Computed values

Formula & Case & Method & Remark & Result \\
\hline
low-density amorphous structure of InGaZnO$_4$ at 5.53 grams per cubic centimetre & In atom (bonded to 4 O; to 5 O without the defect; 1.93 Å from the defect) at an O vacancy (charge 0; the missing O was bonded to 1 In, 1 Ga and 1 Zn; nearest metals Zn at 1.4 Å, Ga at 1.7 Å, In at 1.9 Å, Zn at 2.8 Å and Zn at 3.4 Å) & LAK on r2SCAN geometries & such values missed their lab check, which had only other elements; a learned potential made the glass & quadrupole coupling C_Q of ¹¹⁵In -144 MHz \\
non-crystalline In–Ga–Zn oxide with [In]:[Ga]:[Zn] = 2:1:1 & In atom (bonded to 6 O at 2.05 to 2.56 Å), defect-free, quenched sample 2 & HSE06 on r2SCAN geometries & such values missed their lab check, which had only other elements; a learned potential made the glass & quadrupole coupling C_Q of ¹¹⁵In 288 MHz \\
non-crystalline In–Ga–Zn oxide with [In]:[Ga]:[Zn] = 1:3:6 & In atom (bonded to 4 O; to 5 O without the defect; 2.69 Å from the defect) at an O vacancy holding two H (charge +2; as one H on metal and a hydroxyl; the missing O was bonded to 1 In, 1 Ga and 1 Zn; nearest metals Ga at 2.1 Å, Zn at 2.5 Å, In at 2.7 Å, Zn at 3.3 Å and Ga at 3.5 Å) & LAK on r2SCAN geometries & such values missed their lab check, which had only other elements; a learned potential made the glass & quadrupole coupling C_Q of ¹¹⁵In 628 MHz \\
non-crystalline In–Ga–Zn oxide with [In]:[Ga]:[Zn] = 10:1:1 & In atom (bonded to 4 O; 3.94 Å from the defect) at an O vacancy (charge +2; the missing O was bonded to 3 In and 1 Zn; nearest metals Zn at 2.1 Å, In at 2.2 Å, In at 2.3 Å, In at 2.3 Å and Ga at 3.4 Å) & DFT (r2SCAN) & such values missed their lab check, which had only other elements; a learned potential made the glass & quadrupole coupling C_Q of ¹¹⁵In -305 MHz; field-gradient asymmetry η 0.80 \\
amorphous In-Ga-Zn oxide (In:Ga:Zn = 4:1:1) & In atom (bonded to 4 O; 3.48 Å from the defect) at interstitial H (charge +1; as a hydroxyl; nearest metals Ga at 2.5 Å, In at 2.5 Å, In at 2.5 Å, Zn at 2.7 Å and In at 3.3 Å) & HSE06 on r2SCAN geometries & such values missed their lab check, which had only other elements; a learned potential made the glass; the sign means little, as η is near 1 & quadrupole coupling C_Q of ¹¹⁵In -151 MHz \\
non-crystalline In–Ga–Zn oxide with [In]:[Ga]:[Zn] = 4:2:3 & In atom (bonded to 5 O; to 6 O without the defect; 2.13 Å from the defect) at an O vacancy holding one H (charge -1; as H on metal; the missing O was bonded to 1 In, 1 Ga and 2 Zn; nearest metals In at 1.4 Å, In at 2.1 Å, In at 2.1 Å, Zn at 3.0 Å and Ga at 3.4 Å) & DFT (r2SCAN) & such values missed their lab check, which had only other elements; a learned potential made the glass; metals trap two of the electrons, and in HSE06 such forms are almost never as stable as charge +1; the sign means little, as η is near 1 & quadrupole coupling C_Q of ¹¹⁵In 255 MHz; field-gradient asymmetry η 0.94 \\
In$_2$O$_3$ in the amorphous state & In atom (bonded to 6 O at 2.11 to 2.31 Å) (the 2nd highest in coupling of 3 such), defect-free, quenched sample 3 & LAK on r2SCAN geometries & such values missed their lab check, which had only other elements; a learned potential made the glass; the sign means little, as η is near 1 & quadrupole coupling C_Q of ¹¹⁵In 193 MHz \\
non-crystalline In–Ga–Zn oxide with [In]:[Ga]:[Zn] = 3:1:1 & In atom (bonded to 5 O; to 6 O without the defect; 2.63 Å from the defect) at an O vacancy (charge +2; the missing O was bonded to 3 In; nearest metals In at 2.6 Å, In at 2.6 Å, In at 2.7 Å, In at 3.1 Å and In at 3.5 Å) & DFT (r2SCAN) & such values missed their lab check, which had only other elements; a learned potential made the glass & quadrupole coupling C_Q of ¹¹⁵In 135 MHz; field-gradient asymmetry η 0.51 \\